aluminum nitride (AlN), substitutional As impurity at the Al site, charge -3, spin 1/2, about C1 symmetry, nucleus: Al with 4 N at 1.81 to 1.90 Å, 3.22 Å from the atom with the most spin
functional: HSE06
remark: this charge is never the stable one; the isotropic part lacks core polarization
a_iso(²⁷Al): 30.5 MHz
b(²⁷Al) = (A_∥ − A_iso)/2: 1.83 MHz

alpha-alumina (R-3c, No. 167), substitutional Sn impurity at the Al site, charge 0, spin 1/2, about C3 symmetry, nucleus: Al with 6 O at 1.82 to 1.99 Å, 3.19 Å from the atom with the most spin, mean of 3 alike
functional: PBEsol on HSE06 geometries
remark: this charge is never the stable one; the isotropic part lacks core polarization
a_iso(²⁷Al): -1.43 MHz
b(²⁷Al) = (A_∥ − A_iso)/2: 0.43 MHz